formula & space group & system & functional & remark & work function [eV] & observed \\
\hline
(10-10)-oriented trigonal Ta2Nb surface & P-3m1, No. 164 & d_slab = 16.1 Å & PBEsol & - & 3.95 & - \\
LaHf2Ir2 & I4/mmm & (100) surface, 8.9 Å film & LDA & - & 3.89 & - \\
ZrRhCuIn & - & slab cut parallel to the (110) plane, thickness ~9 Å, Au replacing the outermost Cu atoms & HSE12+SOC & - & 4.17 & - \\
TiTa4Mn5 & P4/mmm & (110) surface, 6.4 Å film & PBEsol & - & 4.73 & - \\
Hf4C2SiGe & P-6m2 & (11-20) surface, 8.1 Å film & r²SCAN+D3(BJ) & - & 3.37 & - \\
(101)-oriented tetragonal Ni2AuSn surface & I4/mmm, No. 139 & d_slab = 4.4 Å & HSE06 & doubtful & 4.63 & - \\
(11-20)-oriented hexagonal Mo2GaB surface & P63/mmc, No. 194 & d_slab = 7.7 Å & LDA & - & 4.20 & - \\
(110)-oriented tetragonal Fe5Si surface & P4/mmm, No. 123 & d_slab = 7.9 Å & HSEsol & - & 4.74 & - \\
In6GaBi2 & - & slab cut parallel to the (001) plane, about 8 Å thick, orientation given in the ordered crystal's axes, with mercury in place of the outermost indium & PBEsol & - & 4.35 & - \\
ScIn2Se4 & R-3m & sheet, 2 layers & r²SCAN+D3(BJ) & - & 3.89 & - \\
(010)-oriented triclinic LiInF3 surface & P-1, No. 2 & d_slab = 9.5 Å & PBEsol & - & 5.53 & - \\
(001)-oriented monoclinic Fe2Pd8Al surface & C2/m, No. 12 & d_slab = 17.4 Å & r2SCAN & - & 4.43 & - \\
(001)-oriented MnP-type nickel monosilicide surface & Pnma, No. 62 & d_slab = 11.0 Å & PBEsol & - & 4.47 & NiSi (Pnma): work function = 4.84 eV \\
(110)-oriented tetragonal Ni5Cu surface & P4/mmm, No. 123 & d_slab = 6.9 Å & HSE06 & doubtful & 4.22 & - \\
(11-20)-oriented trigonal Mo2CrRuN4 surface & P3m1, No. 156 & d_slab = 5.6 Å & HSE06 & - & 4.51 & - \\
tetragonal Nb2Te & P4/nmm, No. 129 & 2D sheet, layer number N = 1 & r²SCAN+D3(BJ) & - & 3.86 & - \\
(001)-oriented monoclinic Y2Zr2N3 surface & C2/m, No. 12 & d_slab = 11.1 Å & r²SCAN+D3(BJ)-ATM+SOC & - & 3.59 & - \\
(110)-oriented tetragonal Sc4NiCu3 surface & P4/mmm, No. 123 & d_slab = 6.7 Å & HSE06 & - & 3.39 & - \\
(100)-oriented orthorhombic Ti2Ta2Zn surface & Fmmm, No. 69 & d_slab = 3.5 Å & r2SCAN & - & 4.13 & - \\
TiV2Cr & P4/mmm & (110) surface, 6.2 Å film & HSE06 & - & 4.74 & - \\
Ni3AuZn2 & P4/mmm & (110) surface, 7.9 Å film & PBEsol & - & 4.94 & - \\
LiPdH & P4/mmm & (110) surface, 15.6 Å film & WC & - & 3.28 & - \\
NaSr3Sb2H & Immm & (100) surface, 11.8 Å film & LDA & - & 2.54 & - \\
NbPdZn2 & - & (110) film, about 8 Å thick (on the ordered crystal's own axes), with W for the outermost Nb & r2SCAN & - & 4.54 & - \\